Computed values

[PBEsol on r2SCAN+rVV10 geometries] 180° DW on (11-20) in wurtzite-type Al0.833Ga0.167N, {11-20} inversion domain boundary, 240 sites, one random draw of the alloy disorder (remark: not checked against measurements): wall energy = 307 mJ/m², mean barrier for the wall to move one step, held flat = 294 mJ/m²
[r2SCAN+rVV10] the 180° domain wall on (11-20) in wurtzite MgS, the armchair inversion boundary, at -3% biaxial strain across the polar axis (remark: not checked against measurements): wall energy = 137.1 mJ/m², barrier for the whole wall to move one step = 145.5 mJ/m², field that removes the barrier for the whole wall to move at 0 K = 25 MV/cm, change in polarization across the wall = 123.0 μC/cm²
[r2SCAN on r2SCAN+rVV10 geometries] 180° DW on (10-10) in wurtzite-type Al0.917Sc0.083N, IDB* zigzag wall, one random alloy configuration, 216-site supercell (remark: not checked against measurements): wall energy = 204 mJ/m², mean barrier for the wall to move one step, held flat = 512 mJ/m²
[DFT-PBEsol] the 180° domain wall on (31-40) in wurtzite AlN, an IDB* with a kink every 3½ cells, whose step moves those kinks, at +2% biaxial strain across the polar axis (remark: not checked against measurements): wall energy = 251.8 mJ/m², barrier for the whole wall to move one step = 107.0 mJ/m², change in polarization across the wall = 247.8 μC/cm²
[LDA on r2SCAN+rVV10 geometries] 180° DW on (10-10) in wurtzite-type Al0.500Ga0.500N, IDB* zigzag wall, one random alloy configuration, 216-site supercell (remark: not checked against measurements): wall energy = 308 mJ/m², mean barrier for the wall to move one step, held flat = 543 mJ/m²
[HSE06 on r2SCAN+rVV10 geometries] 180° DW on (10-10) in wurtzite-type Al0.546Sc0.454N, IDB* zigzag wall, one random alloy configuration, 216-site supercell (remark: not checked against measurements): wall energy = 173 mJ/m², mean barrier for the wall to move one step, held flat = 198 mJ/m²
[LDA on r2SCAN+rVV10 geometries] (100) 180° DW in polar Pca21-phase ZrO2, with the tetragonal pattern reversed and the polar layers in register, at +1% biaxial strain across the polar axis (remark: not checked against measurements): wall energy = 254.3 mJ/m², barrier for the whole wall to move one step (with oxygen crossing the cation plane) = 26.3 mJ/m²
[r2SCAN on r2SCAN+rVV10 geometries] 180° DW on (10-10) in wurtzite-type Ga0.833B0.167N, IDB* zigzag wall, one random alloy configuration, 216-site supercell (remark: not checked against measurements): wall energy = 334 mJ/m², mean barrier for the wall to move one step, held flat = 542 mJ/m²
[r2SCAN+rVV10] the 180° domain wall on (11-20) in wurtzite Al0.917Mg0.042Hf0.042N, the armchair inversion boundary, one random arrangement of 240 sites (remark: not checked against measurements): wall energy = 274 mJ/m², mean barrier for the wall to move one step, held flat = 289 mJ/m²
[HSE06 on r2SCAN+rVV10 geometries] (100) 180° DW in polar Pca21-phase HfO2, tetragonal distortion pattern preserved, polar layers offset by half a unit cell, strain perpendicular to the polar axis of 0% along a and -1.5% along b (remark: not checked against measurements): wall energy = 428 mJ/m²
[DFT-PBEsol] (110) boundary between ferroelectric domains with polarizations 180° apart in tetragonal BaTiO3, out-of-plane-polarized, biaxial in-plane strain ε∥ = -1% (remark: not checked against measurements): wall energy = 17.5 mJ/m², barrier for the whole wall to move one step = 33.6 mJ/m², change in polarization across the wall = 80.4 μC/cm²
[DFT-PBEsol] the 180° domain wall on (100) in tetragonal PbTiO3, with a and b clamped to SrTiO3 (remark: not checked against measurements): wall energy = 158.7 mJ/m², barrier for the whole wall to move one step = 79.1 mJ/m², change in polarization across the wall = 179.2 μC/cm²
[DFT-PBEsol] the 180° domain wall on (21-30) in wurtzite ZnO, an IDB* with a kink every 2½ cells, whose step moves those kinks, at -3% biaxial strain across the polar axis (remark: not checked against measurements): wall energy = 220 mJ/m², barrier for the whole wall to move one step = 128.0 mJ/m², change in polarization across the wall = 197.4 μC/cm²
[DFT-PBEsol] the 180° domain wall on (31-40) in wurtzite MgSe, an IDB* with a kink every 3½ cells, whose step moves those kinks, at +3% biaxial strain across the polar axis (remark: not checked against measurements): wall energy = 59.4 mJ/m², barrier for the whole wall to move one step = 27.4 mJ/m², change in polarization across the wall = 87.7 μC/cm²
[LDA on r2SCAN+rVV10 geometries] 180° (10-10) domain wall in the R3c phase of LiTaO3, X wall, +3% biaxial strain perpendicular to the polar axis (remark: not checked against measurements; the cell's two walls differ): wall energy = 56.9 mJ/m², barrier for the whole wall to move one step = 8.3 mJ/m²
[HSE06 on r2SCAN+rVV10 geometries] the 180° domain wall on (11-20) in wurtzite Al0.917Sc0.042Y0.042N, the armchair inversion boundary, one random arrangement of 240 sites (remark: not checked against measurements): wall energy = 242 mJ/m², mean barrier for the wall to move one step, held flat = 276 mJ/m²
[HSE06 on r2SCAN+rVV10 geometries] the 180° domain wall on (21-30) in wurtzite GaN, an IDB* with a kink every 2½ cells, whose step moves those kinks, at -4% biaxial strain across the polar axis (remark: not checked against measurements): wall energy = 441.4 mJ/m², barrier for the whole wall to move one step = 293.1 mJ/m²
[r2SCAN on r2SCAN+rVV10 geometries] 180° DW on (11-20) in wurtzite-type Al0.667Y0.333N, {11-20} inversion domain boundary, 240 sites, one random draw of the alloy disorder (remark: not checked against measurements): wall energy = 202 mJ/m², mean barrier for the wall to move one step, held flat = 171 mJ/m²
[HSE06 on r2SCAN+rVV10 geometries] 180° DW on (10-10) in wurtzite-type Al0.926Ca0.037Si0.037N, IDB* zigzag wall, one random alloy configuration, 216-site supercell (remark: not checked against measurements): wall energy = 224 mJ/m², mean barrier for the wall to move one step, held flat = 538 mJ/m²
[r2SCAN on r2SCAN+rVV10 geometries] (010) 180° DW in polar Pca21-phase Zr0.911Si0.089O2, inverted tetragonal order, polar layers lined up across the wall, wall region of Pbca type, single disorder realization, 168 sites (remark: not checked against measurements; a lower form on the path isn't counted): wall energy = 66 mJ/m²
[HSE06 on r2SCAN+rVV10 geometries] 180° DW on (10-10) in wurtzite-type Ga0.815Sc0.185N, IDB* zigzag wall, one random alloy configuration, 216-site supercell (remark: not checked against measurements): wall energy = 231 mJ/m², mean barrier for the wall to move one step, held flat = 431 mJ/m²
[HSE06 on r2SCAN+rVV10 geometries] 180° DW on (10-10) in wurtzite-type Zn0.833Ca0.167O, IDB* zigzag wall, one random alloy configuration, 216-site supercell (remark: not checked against measurements): wall energy = 117 mJ/m²
[DFT-PBEsol] the 180° domain wall on (110) in polar orthorhombic (Pca21) Hf0.5Zr0.5O2, a twin that exchanges a and b, by the operation (b,-a,-c), cations ordered in planes that alternate along c (remark: not checked against measurements; the cell's two walls differ): wall energy = 498.5 mJ/m², barrier for the whole wall to move one step (with oxygen staying in its cation tetrahedron) = 91.0 mJ/m²
[r2SCAN+rVV10] the 180° domain wall on (010) in polar orthorhombic (Pca21) Zr0.75Hf0.25O2, with the tetragonal pattern kept and the polar layers shifted by half a cell, cations ordered with one Hf in each 12-atom cell (remark: not checked against measurements; the cell's two walls differ): wall energy = 309.8 mJ/m², barrier for the whole wall to move one step (with oxygen staying in its cation tetrahedron) = 68.3 mJ/m², field that removes the barrier for the whole wall to move at 0 K (with oxygen staying in its cation tetrahedron) = 3.4 MV/cm